DFT results

Calculations on aqueous-phase scission of the germanium–silicon bond in Ge(SiH3)(OH)2-SiH3 (a molecular model for SiGe) by the HF2⁻ ion (3 further explicit waters, etchant at 1 mol/L, associative path) with ωB97M-V/SMD//B3LYP-D4 (remark: this method missed its lab check; ωB97M-V's barriers for Ge and SiGe are far above those from measured etch rates) yield a gas-phase electronic part of the Gibbs energy barrier at 25 °C of -43.1 kJ/mol, a continuum solvation part of the Gibbs energy barrier at 25 °C of 108.3 kJ/mol, a zero-point part of the Gibbs energy barrier at 25 °C of 8.5 kJ/mol, a thermal enthalpy part of the Gibbs energy barrier at 25 °C of -3.4 kJ/mol and an entropic (-TΔS) part of the Gibbs energy barrier at 25 °C of 61.3 kJ/mol.

With r2SCAN molecular dynamics, we obtain for one impact of a neutral 25 eV Cl atom on adsorbate-free W(110) (incident along the normal, aimed at a point 0.1 Å from the highest W atom, on a line that passes 0.10 Å from W at the top and 1.48 Å from W 2.1 Å below the top, slab at 0 K, depths below the host's highest atom, negative above it) (remark: one trajectory, not a mean) a kinetic energy of the projectile (at 0.7 fs) of 26.63 eV, a kinetic energy of the projectile (at 5.9 fs) of 27.65 eV, a kinetic energy of the projectile (at 11 fs) of 28.30 eV, a kinetic energy of the projectile (at 16.3 fs) of 19.91 eV, a kinetic energy of the projectile (at 20.4 fs) of 0.85 eV and a kinetic energy of the projectile (at 27.4 fs) of 13.92 eV.

With transition-state theory on r2SCAN-D4//PBE0-D3(BJ), we obtain for the gas-phase reaction SiH3Me + HF → SiH3F + CH4 (remark: not checked against measurements; the barrier from the reactants' complex may be much higher) a log10 of the rate per molecule in s⁻¹ under 100 Pa of the co-reactant (200 °C) of -11.4, a log10 of the rate per molecule in s⁻¹ under 100 Pa of the co-reactant (300 °C) of -8.9 and a log10 of the rate per molecule in s⁻¹ under 100 Pa of the co-reactant (400 °C) of -7.1.

With LAK on r2SCAN geometries, we obtain for an In atom (neighbours O at 2.08, 2.17, 2.20 and 2.21 Å; nearest metal In at 3.11 Å; 1.81 Å from the defect) with the most spin in its sphere at an O vacancy (charge +1; the missing O was bonded to 2 In and 2 Ga; nearest metals In at 1.8 Å, Ga at 2.0 Å, In at 2.3 Å, Ga at 2.8 Å and Ga at 3.4 Å) in amorphous In-Ga-O with In:Ga = 2:1 (remark: a learned potential made the glass; it may ionize in a larger cell; this form is never the stable one in HSE06) a net s spin on the atom (in its PAW sphere) of 0.101 electrons, a net p spin on the atom (in its PAW sphere) of 0.075 electrons and a net d spin on the atom (in its PAW sphere) of 0.001 electrons.

With r2SCAN+SOC + Boltzmann transport with a constant mean free path, we obtain for orthorhombic MoGe2 (r2SCAN structure, axes b < a < c) (remark: the same calculation in r2SCAN missed its lab check; a component's sign depends on the scattering that is assumed) an ordinary weak-field Hall coefficient at 295 K (negative if electron-like) (field along a) of 42.7 ×10⁻¹⁰ m³/C, an ordinary weak-field Hall coefficient at 295 K (negative if electron-like) (field along b) of -50.2 ×10⁻¹⁰ m³/C, an ordinary weak-field Hall coefficient at 295 K (negative if electron-like) (field along c) of -10.9 ×10⁻¹⁰ m³/C and an ordinary weak-field Hall coefficient at 295 K (negative if electron-like) (averaged over directions) of -6.14 ×10⁻¹⁰ m³/C.

With rev-vdW-DF2, we obtain for the reaction AlH(Me-amd)* → Al(Me-amd)* + H* on Co(0001) (Me-amd: N,N'-dimethylacetamidinate) (remark: this method missed its lab check) an activation barrier from the adsorbed reactant of 0.75 eV.

Calculations on the reaction O-H* + Hf(NO3)4 → O-Hf(NO3)3* + HNO3 at a full inhibitor layer of acetic acid (bound by AcOH + OH* → C2H3O2* + H2O; 3.4 per nm²), less one molecule per cell, on a-SiO2 slab with 4.1 surface OH per nm² (1.45 nm² cell) with r2SCAN+rVV10 (remark: one patch of a glass that a learned potential made; the slab has a lower form) yield a Bader charge of the reacting H atom at the transition state of 0.64 e and a Bader charge of the reacting Hf atom at the transition state of 2.73 e.

Calculations on the reaction NH3(g) → NH2* + H* (dissociative adsorption) at two neighbouring rebonded atoms at a step's foot (bare Si and bare Si) on clean Si(001)-(2×1) surface with rebonded SB step edges (4.73 nm² cell) with transition-state theory on HSE06-D3(BJ)//r2SCAN+rVV10 (remark: r2SCAN+rVV10 missed its lab check on barriers; its electronic state is in doubt; other bonds change too; the steps were kept buckled, though a level form with spins is lower in some methods) yield a log10 of the rate constant of crossing the barrier in s⁻¹ (from the adsorbed state, 400 °C) of 7.7, a log10 of the rate constant of crossing the barrier in s⁻¹ (from the adsorbed state, 600 °C) of 8.7, a log10 of the rate constant of crossing the barrier in s⁻¹ (from the adsorbed state, 800 °C) of 9.4 and a log10 of the rate constant of crossing the barrier in s⁻¹ (from the adsorbed state, 1000 °C) of 9.9.

Calculations on Si–O bond cleavage in Si(OH)3-OSiH3 (a cluster model of SiO2) by HF in aqueous solution (no further explicit waters, etchant at 1 mol/L, associative path) with DLPNO-CCSD(T)/CBS//B3LYP-D4 plus ωB97M-V/SMD solvation (remark: this method missed its lab check; the change with temperature is unreliable) yield a log10 of the Eyring rate per bond in s⁻¹ (80 °C, 1 mol/L of etchant) of -4.1.

Calculations on MoO2Cl2(ads) → MoO2Cl(ads) + Cl(ads) on Mo(110) at a CH3 precoverage of 3.6 nm⁻² (1.12 nm² cell) with r2SCAN+rVV10//rev-vdW-DF2 (remark: the same calculation in rev-vdW-DF2 missed its lab check on clean surfaces' barriers) yield an activation barrier from the adsorbed reactant of 0.28 eV, an energy of the transition state relative to the gas-phase reactant of -4.70 eV and an energy of the transition state less that on the clean surface, both relative to the gas of 0.34 eV.

Calculations on W5/Ir(111) (lowest flat-lying form) with r2SCAN+rVV10 yield a shortest W-W distance within the cluster of 2.51 Å, a shortest distance to a surface Ir atom of 2.49 Å, a net Bader charge on the cluster of 2.52 e, a net Hirshfeld spin moment on the cluster of 0.6 μB and an adhesion energy against the free cluster frozen in this shape (positive if bound) of 20.75 eV.

With r2SCAN+rVV10, we obtain for a polar o-phase (Pca21) HfO2 (100) film with 6 layers of metal ions and vacuum on both sides (polar axis c, with 1 NH3 taken up on each face per 25 Å² cell) (remark: the same calculation in HSE06 missed its lab check; sensitive to the arrangement of H; the k-mesh can miss a band edge) an ionisation energy (from the bulk band edge, face with the higher vacuum level) of 6.74 eV and an ionisation energy (from the bulk band edge, face with the lower vacuum level) of 5.52 eV.

With ωB97M(2)//PBE0-D3(BJ), we obtain for the gas-phase reaction CoCl2(tmeda) + H2 → CoHCl(tmeda) + HCl (tmeda: tetramethylethylenediamine) (remark: not checked against measurements) a reaction enthalpy at 298 K of 166.9 kJ/mol.

Calculations on an O atom (bonded to 1 Ga and 3 Zn; 2.87 Å from the defect) at an O vacancy holding one H (charge -1; as H on metal; the missing O was bonded to 1 In, 1 Ga and 1 Zn; nearest metals Ga at 1.8 Å, Zn at 2.1 Å, In at 2.3 Å, Zn at 2.9 Å and Zn at 3.2 Å) in amorphous InGaZnO4 of low density (5.24 g/cm³) with DFT-r2SCAN (remark: such values missed their lab check; a learned potential made the glass; it may ionize in a larger cell; metals trap two of the electrons, and in HSE06 such forms are almost never as stable as charge +1) yield a quadrupole coupling C_Q of ¹⁷O of -2.63 MHz and a field-gradient asymmetry η of 0.88.

With r2SCAN + T-matrix and Boltzmann transport, we obtain for V on Al's site in zinc-blende AlAs (space group F-43m) (neutral, 2 unpaired electrons, 1e20 defects/cm³) (remark: this method missed its lab check; leaves out scattering by the defect's spin or reorientation) a mean phonon-defect scattering rate (0.5 THz) of 0.012 ns⁻¹, a mean phonon-defect scattering rate (1 THz) of 0.21 ns⁻¹, a mean phonon-defect scattering rate (1.5 THz) of 1.3 ns⁻¹, a mean phonon-defect scattering rate (2 THz) of 6.5 ns⁻¹, a mean phonon-defect scattering rate (3 THz) of 42 ns⁻¹ and a mean phonon-defect scattering rate (4 THz) of 27 ns⁻¹.

With RPBE//rev-vdW-DF2, we obtain for the surface reaction SiHN(CH3)2(a) → SiN(CH3)2(a) + H(a) on the Si termination of TiSi(210) (unit cell axes b < c < a) (remark: not checked against measurements) a reaction energy (each species adsorbed separately) of 0.26 eV.